First-principles data

- CoNiGa2 (Fm-3m): r²SCAN density 8.94 g/cm³, energy above competing phases 33 meV/atom, cohesive energy 4.05 eV/atom, states at Fermi level 0.23 per eV per atom
- inverse spinel CuCo2O4 (Imma): r²SCAN density 6.06 g/cm³, energy above competing phases 81 meV/atom, cohesive energy 4.64 eV/atom